When the (Vac_Al + S_N) complex in 2H-AlN (charge 0, spin 1, about Cs symmetry, nucleus: Al with 4 N at 1.88 to 1.89 Å, 1.89 Å from the atom with the most spin, mean of 2 alike) is calculated with DD-PBE0 on HSE06 geometries (remark: the isotropic part lacks core polarization), the a_iso(²⁷Al) is -12.7 MHz and the b(²⁷Al) = (A_∥ − A_iso)/2 is 0.62 MHz.